First-principles data

Within r²SCAN, the point defect H_i in monoclinic HfO2 (M_tot = 1 μ_B at q = 0, M_tot = 0 μ_B at q = -1) (remark: one charge is never the lowest (negative U); such energies were too low in their lab check) is found to have a vertical transition energy for radiative electron capture, initial charge state 0 of 0.69 eV and a vertical photoionization energy for electron emission from charge state -1 of 4.09 eV.